DFT results

cubic caesium lead bromide; r2SCAN; crystallographic density D_x 4.60 g/cm^3; energy above the lowest-energy combination of other phases 20 meV per atom; cohesive energy of the solid 2.98 eV per atom; vs experimental value: CsPbBr3 (orthorhombic, Pnma): density = 4.87 g/cm³ (300 K)
HoFe6Al6 (Immm); r2SCAN; ΔE_f -0.3 eV per atom
tetralithium pyrophosphate (P-1), gap: G0W0, wavelength: 150, thickness: 500; r2SCAN with independent particles and G0W0's gap; spread in the absorption edge across light polarizations 0.33 eV; α(150 nm) 0.00 per μm; theoretical maximum solar cell efficiency for a film 500 nm thick 0.0 %; independent-particle electronic dielectric constant 2.17; ν_d 113.9
orthorhombic NiGe (Pnma), (210) surface, no spin; r2SCAN; γ_surf 1.4 J/m^2
HfSi2 (P6422); r2SCAN; net magnetization 0.0 μB per atom
ZrNbSn (I4/mmm); r2SCAN; modulus of elasticity in shear 47 GPa; Young modulus 125 GPa
ZrMnFe (Amm2); r2SCAN; crystallographic density D_x 7.15 g/cm^3; energy above the lowest-energy combination of other phases 43 meV per atom; cohesive energy of the solid 4.67 eV per atom; density of states at the Fermi energy 0.60 per eV per atom
MnZnGa(10-11) (P63/mmc); r2SCAN; electron work function 4.3 eV
Ni3In2S2 (R-3m); r2SCAN; crystallographic density D_x 6.89 g/cm^3; energy above the lowest-energy combination of other phases -67 meV per atom; density of states at the Fermi energy 0.42 per eV per atom
AlB (R3m); derived from r2SCAN and from the RPA on formation and cohesion (on r2SCAN's orbitals); unsigned error in the DFT E_form relative to RPA 0.01 eV per atom
CuGeAsSe (Pca21); r2SCAN; bulk elastic modulus 69 GPa
chromatite (calcium chromate(VI)); r2SCAN; modulus of elasticity in shear 31 GPa; Young modulus 82 GPa